An Al atom (bonded to 8 Ti at 2.69 to 3.12 Å, 1 Hf at 2.79 Å and 1 La at 3.18 Å; bonded to the added La; in the electrode's outer plane) at La on Hf's site (2.7 Å into the amorphous HfO2 from the electrode's outer plane) in a stack of Ti$_3$AlC(001)/a-HfO$_2$/Ti$_3$AlC(001) stack was studied in DFT (r2SCAN) (remark: one small model of the interface; the stack's own moments are left out), where its Bader partial charge q of aluminum (ground state) equals -1.30 e.
A Zn atom (bonded to 4 O; 3.12 Å from the defect) at an O vacancy with two H 4.3 Å away (charge 0; as two H on metals; the missing O was bonded to 4 In; the metals nearest to the vacant site are In at 2.2 Å, In at 2.7 Å, In at 2.7 Å, In at 2.9 Å and Zn at 3.0 Å) in indium zinc oxide (amorphous, 1 In per 2 Zn) was studied in DFT (r2SCAN) (remark: not checked against measurements; a learned potential made the glass; includes a lasting rearrangement of the glass; with the core hole its sign may differ), where its initial-state contribution to the Zn 1s binding energy shift from the average over Zn atoms in the defect-free film equals 0.67 eV and its change in the atom's initial-state Zn 1s binding energy on introducing the defect equals 0.04 eV.
A pair made of tin at the gallium position and iron at the gallium position (Sn$_\text{Ga}$–Fe$_\text{Ga}$) in wurtzite GaN (charge +1, spin 5/2, about Cs symmetry, nucleus: Ga with 4 N at 1.92 to 1.97 Å, 3.23 Å from the atom with the most spin, mean of 2 alike) was studied in hybrid DFT (HSE06) (remark: the sign means little, as η is near 1), where its ⁶⁹Ga quadrupole coupling constant equals 10.1 MHz and its asymmetry of the EFG tensor equals 0.95.
Within DFT (r2SCAN), a pair made of a missing silicon atom and sulfur at the carbon position (v$_\text{Si}$–S$_\text{C}$) in 4H-SiC (4H polytype, -2 charge state, Si site with 4 C neighbors at 1.88–1.89 Å and C site with 4 Si neighbors at 1.88–1.90 Å) is found to have an average Bader charge of 3 C atoms 2.4 Å from the defect center of -2.62 e, an average Bader charge of 3 Si atoms 2.6 Å from the defect center of 2.68 e, a Bader charge of one Si atom 3.1 Å from the defect center of 2.75 e, an average Bader charge of 5 Si atoms 3.2 Å from the defect center of 2.74 e and an average Bader charge of 3 Si atoms 3.7 Å from the defect center of 2.75 e.
the reaction Ni(CH2CHCH2)(Cp)* → Ni(CH2CHCH2)* + (Cp)* on Al-terminated Ni2Al3(10-11) was studied in RPBE//rev-vdW-DF2 (remark: this method puts whole depositions too far uphill), where its Δ$_r$E for separately adsorbed species equals -2.37 eV.
Within rev-vdW-DF2, the reaction Cu(Cp)* → Cu* + (Cp)* on Cu(111) (remark: this method puts whole depositions too far uphill) is found to have a Δ$_r$E for separately adsorbed species of 0.18 eV.
Within optB88-vdW//rev-vdW-DF2, SiH$_3$SiH$_2$SiH$_2$* on CsCl-structured RuSi(110), Ru/Si-terminated, precovered with 12.3 O nm⁻² (periodic surface cell of 0.97 square nanometres) (remark: the same calculation in rev-vdW-DF2 missed its lab check on clean surfaces; the surface itself rearranges; the layer rearranges into a lower form than its reference; the search may have missed a lower arrangement of the layer; may include a further rebuilding of the surface) is found to have a ΔE$_{form}$ (ref. SiH$_4$(g) and H$_2$(g)) of -0.19 eV.
An ordered monolayer of the alkene C14H28 (C-H* + R-CH=CH2 → C-CH2CH2R*, R = dodecyl) on diamond(111), with one H on each top C atom (5.21 molecules per nm², 2 per cell) was studied in rev-vdW-DF2 (remark: this kind of calculation missed its lab check; such tilts were far too large), where its mean chain tilt from the substrate normal equals 23.5 degrees.